First-principles data

baddeleyite-type hafnium(IV) oxide, yttrium–tantalum complex (Y_Hf–Ta_Hf), charge +1, spin 1/2, about C1 symmetry, nucleus: Hf with 7 O at 2.03 to 2.29 Å, 2.14 Å from the atom with the most spin | HSE (remark: the isotropic part lacks core polarization) | ¹⁷⁷Hf A-tensor eigenvalue of smallest magnitude -16.5 MHz | intermediate-magnitude principal value of the ¹⁷⁷Hf hyperfine tensor -17.5 MHz | ¹⁷⁷Hf principal hyperfine coupling constant (largest in magnitude) -19.4 MHz